Calculated properties

When Ti-doped polar orthorhombic HfO$_{2}$ (Pca2₁) with Ti on 6.25% of cation sites ((001) film at -1% biaxial strain, one quasi-random Hf30Ti2O64 cell) is calculated with r2SCAN+rVV10, the effective coordination number of titanium is 6.3, the mean bond length around Ti is 2.024 angstrom, the effective coordination number of hafnium is 6.8, the mean bond length around Hf is 2.121 angstrom, the effective coordination number of oxygen is 3.4 and the mean bond length around O is 2.112 angstrom.
We ran r2SCAN+rVV10 on perovskite-structured BaTiO$_{3}$ ((001) film at -2% biaxial strain, space group P4mm) (remark: not checked against measurements) and found that its Ti effective coordination number is 5.2, its largest Ti displacement magnitude u$_{max}$ from ideal positions is 0.20 angstrom and its largest O displacement magnitude u$_{max}$ from ideal positions is 0.04 angstrom.